First-principles data

formula, space group, system, method, theoretical band gap [eV]
Zn3Hg2S4Te, Imm2, -0.8% biaxial strain in the (001) plane, DFT-HSE06, 0.58